We ran SCAN on BeZnS2 (P-4m2, tetragonal) (under 3 GPa) and found that its volume is 16.2 Å³/atom.
When Hf3Ta3Sn2 (R32, rhombohedral) is calculated with HSE06, the density of states within about 0.4 eV of the Fermi level is 0.739 states/eV per atom, the highest zone-centre vibration of the computed cell is 211.0 cm⁻¹ and the energy of mixing from Hf3Sn and Ta3Sn in the Pm-3n structure is 59.20 meV/atom.
When Ti2TaAl (Fm-3m, cubic) is calculated with r2SCAN, the phonon-limited resistivity at 300 K is 39.7 μΩ cm.
When NiSi2P3 (Imm2, orthorhombic) ([100] axis strained by +3%, remaining dimensions unchanged) is calculated with PBEsol+DMFT, the largest lasting moment of a d shell in the paramagnet is 0.121 μB, the largest instantaneous moment of a d shell is 0.993 μB and the mass enhancement of the quasiparticles is 1.317.
We ran r2SCAN+SOC on MgAg2Se4 (I41/a, tetragonal) and found that its energy of formation is -0.33 eV/atom.
We ran r2SCAN+SOC on HfWN2 (P-6m2, hexagonal) and found that its volume is 12.5 Å³/atom.
We ran PET-OMat-S (machine-learned potential) on MnPtCu2 (I4/mmm, tetragonal) ([110] axis strained uniaxially by +1.5%) (remark: without LO-TO splitting) and found that its top optical phonon is 227 cm-1.
We ran PET-OMat-S (machine-learned potential) on HfVGa (P4/nmm, tetragonal) and found that its lowest optical phonon at the zone centre (negative if imaginary) is 86.29 cm⁻¹.
We ran SG4 on Na2SnCl5F (Cm, monoclinic) (remark: doubtful: it includes the strain energy of another functional's geometry) and found that its energy of formation is -1.49 eV/atom.
When Ca2CoPtN (P4/mmm, tetragonal) is calculated with PBEsol, the energy of formation is -0.69 eV/atom.
We ran HSE06 on BaCo2B2 (I4/mmm, tetragonal) and found that its calculated band gap is 0.00 eV.
When Ta2Hf2MoP5 (P-6m2, hexagonal) (lattice fixed to that of Ta2Nb2MoP5) is calculated with PBEsol, the resistivity from phonons at 300 K (in the basal plane) is 55.87 μΩ cm, the resistivity from phonons at 300 K (along c) is 255.2 μΩ cm, the electron-phonon coupling constant λ is 0.530 and the electrons' mean free path at 300 K is 2.870 nm.
We ran PBEsol on strontium hafnate (R-3, rhombohedral) ((0001) in-plane biaxial strain of -1%) and found that its lowest optical phonon at the zone centre (negative if imaginary) is 114.2 cm⁻¹, its mean electronic relative permittivity is 3.937, its long-wavelength refractive index (mean over directions) is 1.984 and its birefringence (extraordinary less ordinary index) is -0.087.
When MgHgS2 (Pmc21) is calculated with r2SCAN, the static permittivity is 11.3.
When SrMg2TeO6 (R-3, rhombohedral) (under 2.5 GPa) is calculated with HSE06, the calculated smallest direct gap is 5.494 eV.
When Ac2Lu2Te5S (Cm) (-1.6% biaxial strain in the (010) plane) is calculated with r2SCAN, the lowest optical phonon at the zone centre (negative if imaginary) is 37.63 cm⁻¹.